Task: estimate the transition-state theory on HSE06-D3(BJ)//r2SCAN+rVV10 result for HfI4 adsorbed on a full inhibitor layer of bis(dimethylamino)dimethylsilane (bound by SiMe2(NMe2)2 + H* → SiC4H12N* + C2H7N; 2.1 per nm²) on amorphous SiO$_{2}$ surface with an OH density of 4.1 nm⁻² (1.45 nm² of surface per supercell) (remark: not checked against measurements; one patch of a glass that a learned potential made; the slab has a lower form; with estimated vibrations).
Answer: E$_{a}$(molecular desorption, 250 °C) in the Arrhenius rate law 0.95 eV, log10 k$_{des}$ (k$_{des}$ in s⁻¹) for desorption of the intact molecule at 150 °C 7.2, log10 k$_{des}$ (k$_{des}$ in s⁻¹) for desorption of the intact molecule at 250 °C 9.4 and log10 k$_{des}$ (k$_{des}$ in s⁻¹) for desorption of the intact molecule at 350 °C 10.8